According to one-shot HSE06 on r²SCAN+rVV10 orbitals and geometries, a free-standing (101) slab of polar orthorhombic (Pca21) Hf₀.₅Zr₀.₅O₂ with 8 cation layers (polar axis: c, ordering: alternate Hf and Zr planes, adsorbate loading per face: 1 HCl per 37 Å²) (remark: this method missed its lab check; it may have no barrier to the lower form; sensitive to the arrangement of H; only metastable; the k-mesh can miss a band edge) has a bulk-based ionization potential (IP) of the positive polar face of 7.88 eV and a bulk-referenced ionization potential of the negatively polarized surface of 9.81 eV.